the reaction CH3OH* → CH2OH* + H* on Ru(10-15) precovered with 1.2 dmpd per nm², 1.69 nm² cell, dmpd: 2,4-dimethylpentadienyl
functional: optB88-vdW//rev-vdW-DF2
remark: the same calculation in rev-vdW-DF2 missed its lab check on clean surfaces' barriers; the clean surface's cell may differ in width
change in transition-state energy from the clean surface, with both energies relative to the gas: 0.10 eV

reaction Si2H6* + Cl* → SiH3SiH2* + HCl* on Si-terminated MnP-type RhSi(011) (axes b < a < c) precovered with 8.8 Cl per nm², 1.58 nm² cell
functional: rev-vdW-DF2
remark: this method missed its lab check on clean surfaces' barriers; the clean surface was searched harder than the layer; DFT didn't follow the whole path; it binds differently on the clean surface
change in transition-state energy from the clean surface, with both energies relative to the gas: 1.05 eV

the reaction CH3CH(CH3)OH* → CH3CH(CH2)OH* + H* on Mo(110) precovered with 2.9 (CH3)3CN per nm², 1.75 nm² cell
functional: optB88-vdW//rev-vdW-DF2
remark: the same calculation in rev-vdW-DF2 missed its lab check on clean surfaces' barriers; the clean surface's cell may differ in width
change in transition-state energy from the clean surface, with both energies relative to the gas: 0.58 eV

the reaction Ni(iPr-amd)2* → Ni(CH3CH(CH3)NC(CH3)NC(CH3)CH3)(iPr-amd)* + H* on Al/Ni-terminated NiAl(110) precovered with 0.6 iPr-amd per nm², 1.64 nm² cell, iPr-amd: N,N'-diisopropylacetamidinate
functional: r²SCAN+rVV10//rev-vdW-DF2
remark: the same calculation in rev-vdW-DF2 missed its lab check on clean surfaces' barriers; the clean surface was searched harder than the layer; it binds differently on the clean surface
change in transition-state energy from the clean surface, with both energies relative to the gas: 0.42 eV

the reaction SiHCl3* → SiHCl2* + Cl* on Ru/Si-terminated CsCl-type RuSi(110) precovered with 6.2 CO per nm², 0.97 nm² cell
functional: r²SCAN+rVV10//rev-vdW-DF2
remark: the same calculation in rev-vdW-DF2 missed its lab check on clean surfaces' barriers; DFT didn't follow the whole path; the clean surface's value is doubtful
change in transition-state energy from the clean surface, with both energies relative to the gas: 0.45 eV

reaction H2O* → OH* + H* on Ir(211) precovered with 1.6 hfac per nm², 1.82 nm² cell, hfac: hexafluoroacetylacetonate
functional: r²SCAN+rVV10//rev-vdW-DF2
remark: the same calculation in rev-vdW-DF2 missed its lab check on clean surfaces' barriers; the clean surface's cell may differ in width
change in transition-state energy from the clean surface, with both energies relative to the gas: -0.08 eV

reaction SiH3Cl* → SiH3* + Cl* on Si-terminated Mo3Si(110) precovered with 8.9 Cl per nm², 1.35 nm² cell
functional: optB88-vdW//rev-vdW-DF2
remark: the same calculation in rev-vdW-DF2 missed its lab check on clean surfaces' barriers; the saddle has no imaginary mode on a rigid slab; the layer rearranges into a higher form than its reference, and a lower one may exist; DFT didn't follow the whole path; it binds differently on the clean surface
change in transition-state energy from the clean surface, with both energies relative to the gas: 3.81 eV

Rh(CH2CHCH2)3* + O* → Rh(CH2CHCH2)2* + CH2CH(CH2)O* over Rh(211) at an O precoverage of 7.9 per nm², 1.78 nm² cell
functional: r²SCAN+rVV10//rev-vdW-DF2
remark: the same calculation in rev-vdW-DF2 missed its lab check on clean surfaces' barriers; the barrier may be far too high, as the path may not begin at the reactant's lowest pose; the surface itself rearranges; the layer rearranges into a higher form than its reference, and a lower one may exist; only an estimate, as no saddle converged; the slab's lower magnetic state isn't used; it binds differently on the clean surface; the clean surface's cell may differ in width; the clean surface's value is doubtful
change in transition-state energy from the clean surface, with both energies relative to the gas: 4.46 eV